First-principles data

formula; symmetry; theory; remark; G_f at 200 °C vs. solid Ti and F2 gas at 1 bar (harmonic) [eV atom⁻¹]; G_f at 300 °C vs. solid Ti and F2 gas at 1 bar (harmonic) [eV atom⁻¹]; G_f at 400 °C vs. solid Ti and F2 gas at 1 bar (harmonic) [eV atom⁻¹]
titanium tetrafluoride (TiF4); Pnma, no. 62; optB88-vdW//rev-vdW-DF2; "not checked against measurements; has imaginary modes"; -3.204; -3.143; -3.083